Computed values

With r²SCAN, we obtain for GaPd₄Mn₃ in I4/mmm (remark: metallic, and in good metals electrons carry most of the heat) a Pugh's ductility index (B/G) of 2.30, a speed of sound (longitudinal) of 4.97 km/s, a vt of 2.61 km/s, a vm of 2.92 km/s, a Debye characteristic temperature of 354 K and a minimum phonon thermal conductivity of 0.94 W m⁻¹ K⁻¹.
Calculations on AgMg₂Ca₈ in C2/m with r²SCAN (remark: metallic, and in good metals electrons carry most of the heat) yield a Pugh's ductility index (B/G) of 2.52, a speed of sound (longitudinal) of 4.08 km/s, a vt of 2.08 km/s, a vm of 2.33 km/s, a Debye characteristic temperature of 211 K and a minimum phonon thermal conductivity of 0.42 W m⁻¹ K⁻¹.
Calculations on Au₄ZrMg₅ in P4/mmm with r²SCAN (remark: metallic, and in good metals electrons carry most of the heat) yield a Pugh's ductility index (B/G) of 2.30, a speed of sound (longitudinal) of 3.87 km/s, a vt of 2.03 km/s, a vm of 2.27 km/s, a Debye characteristic temperature of 256 K and a minimum phonon thermal conductivity of 0.63 W m⁻¹ K⁻¹.
Calculations on Au₂CoY₈ in C2/m with r²SCAN (remark: metallic, and in good metals electrons carry most of the heat) yield a Pugh's ductility index (B/G) of 2.17, a speed of sound (longitudinal) of 3.70 km/s, a vt of 1.98 km/s, a vm of 2.21 km/s, a Debye characteristic temperature of 220 K and a minimum phonon thermal conductivity of 0.48 W m⁻¹ K⁻¹.